When the (010) surface of Cd3S2Se (Fdd2) (18.8 Å film) is calculated with HSE06, the theoretical electronic band gap is 2.1 eV.

When a neutral Te-on-Cd antisite (site 2 of 6) in Cd6 S2 Se1 Te3 (P3m1, trigonal) (36 atoms/cell) is calculated with HSE06, the average outward movement of the atoms coordinating the defect site is 0.185 angstrom and the largest host-atom relaxation distance is 0.220 angstrom.

When the (010) surface of Pd3NiZn2 (Cmmm) (12.7 Å film) is calculated with HISS, the mean density of states in a window of roughly ±0.2 eV centred on EF is 0.236 states/eV per atom, the DOS spin polarization near EF is 4.63 % and the max. atomic spin moment ms is 1.015 Bohr magnetons.

We ran HSE12s on Hf1 S1 Se1 (C2/c, monoclinic) and found that its theoretical lowest direct bandgap is 1.567 eV.

When Ti replacing Zr in Co1 Zr2 (I4/mcm, tetragonal) (substitution level 1/16) is calculated with r2SCAN, the mean density of states in a window of roughly ±0.4 eV centred on EF is 1.043 states/eV per atom.

When Y replacing Sc (next to 2 Cu and 10 Ga) in Cu2 Ga9 Sc3 (C2/m, monoclinic) (substitution level 1/6) is calculated with PET-OMat-S (machine-learned potential), the substitution energy E_sub is -0.4 eV.

When As1 S2 Y3(100) surface (Immm, orthorhombic) (film 3.9 angstroms in thickness) is calculated with HSEsol, the theoretical electronic band gap is 0.0 eV.

We ran SCAN+rVV10 on a sheet of Br1 I2 La1 and found that its E_vac − E_CBM is 3.6 eV.